Calculated properties

Task: estimate the HSE06 result for La on Al's site in zinc-blende AlAs (F-43m) (neutral) (remark: its small supercell probably lowers the symmetry; from a small supercell, whose images affect the defect strongly).
Answer: on-site force constant of La (in any direction) 9.3 eV/Å²

Task: estimate the LDA on r2SCAN+rVV10 geometries result for a free-standing (100) film of 8 cation layers cut from tetragonal (P42/nmc) Hf0.5Zr0.5O2 (indexed on a 3.6 × 3.6 × 5.2 Å cell, Hf and Zr in alternate planes, with 3 H2O taken up on each face per 37 Å² cell) (remark: not checked against measurements; it may have no barrier to the lower form; only metastable).
Answer: energy relative to the bulk monoclinic (P21/c) phase and free H2O at 0 K -64.7 meV per cation

Q: What does r2SCAN+rVV10//rev-vdW-DF2 give for atomic H adsorbed on Ni/Si-terminated NiSi(010) (axes b < a < c) (remark: the same calculation in rev-vdW-DF2 missed its lab check)?
A: The formation energy (against H2(g)) is -0.61 eV.

Q: What does HSE06 on r2SCAN+rVV10 geometries give for GaN in the flat-layer P6_3/mmc-type hexagonal structure (planarity imposed), 8.33% of cation sites occupied by Gd (epitaxially strained to the (0001) plane of the wurtzite phase at -2% biaxial strain, single Ga44Gd4N48 SQS) (remark: not checked against measurements; 4f levels left out)?
A: The highest filled level relative to the wurtzite film's (aligned at the anions) is -0.03 eV and the lowest empty level relative to the wurtzite film's (aligned at the anions) is -0.39 eV.